## MoP2 (C2/m), uniaxial [001] strain of +2.4%
r2SCAN results
volume: 14.8 Å3/atom

## Ti3Pt2NiSi3 (P3m1), uniaxial [11-20] strain of -2%
PBEsol results
remark: doubtful
electron band mass: 2.10 m₀

## NbSn2S3Te2Se (Cm)
rVV10 results
volume: 28.0 Å3/atom

## SnCl3Br (Pmn21), at 1 GPa
DD-r2SCANH results
theoretical direct band gap: 6.025 eV

## Ca3Sc2O6 (I4/mmm)
SG4 results
harmonic mean of the directional hole effective masses: 1.224 m₀

## CuNi5Al2 (I4/mmm)
PBEsol results
E_form: -0.43 eV/atom

## NbTi2O6 (P4_2/mnm)
r2SCAN results
near-Fermi-level density of states (DOS, window half-width ≈ 0.4 eV): 0.538 states/eV per atom

## HfWCSi (R3m)
PBEsol results
near-Fermi-level density of states (DOS, window half-width ≈ 0.2 eV): 0.421 states/eV per atom
⟨vF⟩: 3.866 10⁵ m/s